First-principles data

- InAs (F-43m) with Y on 3.12% of the In sites (5.6×10²⁰ cm⁻³), periodic array of neutral dopants, at the undoped r2SCAN+rVV10 lattice, no spin-orbit coupling: HSE06 on r2SCAN geometries (remark: not checked against measurements) dopant scattering potential for electrons (rms matrix element times cell volume, between states 0.90 Å⁻¹ apart and 1.27 eV from the band edge) 110 eV Å³